Formula, Space group, System, Theory, Remark, Result
MgO, Fm-3m, "Ti on Mg's site next to interstitial H, charge +1, atom: Ti with 1 H at 1.56 Å and 6 O at 2.08 to 2.10 Å, part of the defect", HSE06 ΔSCF on r2SCAN geometries, "such values missed their lab check, which had only other elements", Ti 2p core-level binding energy shift relative to substitutional Ti on the Mg site in charge state +2 -2.35 eV
monoclinic ZrO2, P21/c, "Ge on Zr's site next to Ti on Zr's site, charge -2, atom: Ti with 7 O at 1.85 to 2.37 Å, part of the defect", HSE06 ΔSCF on r2SCAN geometries, "such values missed their lab check, which had only other elements; less sure, as charge may have moved towards the hole", Ti 2p core-level binding energy shift relative to substitutional Ti on the Zr site in charge state 0 -1.22 eV
β-Si₃N₄, P6₃/m, "carbon–titanium complex (C(Si)–Ti(Si)), charge -2, atom: Ti with 4 N at 1.91 to 2.03 Å and 1 C at 2.19 Å, part of the defect", r2SCAN ΔSCF, "such values missed their lab check, which had only other elements; the ground state's spin is unsure", Ti 2p core-level binding energy shift relative to substitutional Ti on the Si site in charge state 0 -2.06 eV; initial-state Ti 2p binding-energy shift with respect to the Ti_Si defect with charge 0 -1.77 eV; final-state contribution to the Ti 2p core-level shift relative to Ti on the Si site in charge state 0 -0.29 eV
a-Ta₂O₅ between two TiN(001) contacts (5.2 extra O/nm²), -, Ti atom (bonded to 3 O at 1.82 to 2.17 Å and 2 N at 2.09 to 2.21 Å; bonded to the added O; 1.0 Å outside the electrode's outer plane) at interstitial O (1.8 Å into the amorphous Ta2O5 from the electrode's outer plane) in a stack, LAK ΔSCF on r2SCAN geometries, atoms' shifts narrowly missed their lab check; one small model of the interface; includes a wider rearrangement of the stack, Ti 2p core-level shift (CLS) referenced to the same atom in the defect-free cell 0.28 eV
orthorhombic Hf0.5Zr0.5O2 between TiN(111) electrodes with 5.6 more O per nm², -, Ti atom (bonded to 3 N at 2.07 to 2.13 Å and 2 O at 2.13 to 2.20 Å; 2.1 Å from the defect's centre; in the electrode's outer plane that the polarization points towards) at an O vacancy (1.5 Å outside the electrode's outer plane that the polarization points towards) in a stack, r2SCAN ΔSCF, atoms' shifts narrowly missed their lab check; one small model of the interface; the oxide has a head-to-head domain wall; includes a wider rearrangement of the stack; atoms move off their sites, Ti 2p core-level shift (CLS) referenced to the same atom in the defect-free cell -0.28 eV
Al1 N1, -, "magnesium–titanium complex (Mg(Al)–Ti(Al)), charge 0, atom: Ti with 4 N at 1.87 to 1.94 Å, part of the defect", HSE06 ΔSCF on r2SCAN geometries, "such values missed their lab check, which had only other elements", Ti 2p core-level binding energy shift relative to substitutional Ti on the Al site in charge state +1 -0.66 eV